crystal	symmetry	case	functional	remark	formation energy E_f [eV]
Ga7BAs4Sb4	P1	neutral As-on-Sb antisite (site 2 of 4), 32-atom cell, from the pure elements	MACE-MPA-0 (machine-learned potential)	-	-0.33
YPd4P2 (yttrium palladium phosphide)	P42/mnm	neutral missing P atom (v_P), 28-atom cell, from the pure elements	PET-OMat-S (machine-learned potential)	-	1.92
Nb5Pt3O (niobium platinum oxide)	P63/mcm	neutral antisite Pt on the Nb sublattice (Pt_Nb) (8-fold site), 36-atom cell, from the pure elements	LAK	doubtful: it includes the strain energy of another functional's geometry	0.39
MnZnCr4S8 (manganese zinc chromium sulfide)	F-43m	neutral antisite Zn on the Cr sublattice (Zn_Cr), 28-atom cell, from the pure elements	PET-OMat-S (machine-learned potential)	-	0.87